Crystal	Symmetry	Functional	Formation energy from the elements [eV per atom]
LiGeIrO4	Imma, orthorhombic	r²SCAN	-1.5
Cs2AgSbF6	Fm-3m, cubic	r²SCAN	-2.4
Sr2Co2GaC	Immm, orthorhombic	r²SCAN	-0.1
Ca16Pd3SnO24	P-1, triclinic	r²SCAN	-2.6